Computed values

According to GGA-PBEsol, GaPtRh2 (P4/mmm) has a bulk modulus K of 247 GPa.

At the rev-vdW-DF2 level, VMg2I6 (P-31m) shows a magnetic moment of 0.33 Bohr magnetons per atom.

According to DFT-LDA, MgTiCuZn (F-43m) (+3% biaxial strain in the (110) plane) has a cell volume per atom of 15.1 A^3/atom.

At the GFN1-xTB (tight binding) level, B2NP (P3m1) (+2% biaxial strain parallel to (10-10)) shows a lowest ω_opt(Γ) (< 0 if imaginary) of 272.1 cm⁻¹.